Computed values

TS for the homogeneous vapor-phase exchange of ligands that converts NbBr5 and SiH2Cl2 into NbHBr4 and SiHBrCl2, singlet PES by ωB97X-D3(BJ) → length of the breaking Nb–Br bond 2.74 Å, Mayer bond order of the breaking Nb–Br bond 0.57, length of the breaking Si–H bond 1.71 Å, Mayer bond order of the breaking Si–H bond 0.37, bond-forming Nb···H distance 1.82 Å, Mayer bond order of the developing niobium–hydrogen bond 0.53